NbSe in P-6m2 by PET-OMAD-S (machine-learned potential) → atomic volume 17.2 Å3/atom
PbTe2 in I4/mcm by LDA → atomic volume 31.4 Å3/atom
CoSn4 in Ccce by r²SCAN → atomic volume 22.2 Å3/atom
Pd3Ni3Ge2Si in P-62m by r²SCAN → atomic volume 13.0 Å3/atom
Pb4SSeTe2 in Pmm2 by LC-ωPBE → atomic volume 30.6 Å3/atom
Ta6PtAg in Pm-3 by r2SCAN+rVV10 → atomic volume 17.4 Å3/atom
Hf4GaPC2 in P-6m2 by r²SCAN → atomic volume 15.7 Å3/atom
Ca2CdPd2 in C2/m by PET-OMAD-S (machine-learned potential) → atomic volume 22.0 Å3/atom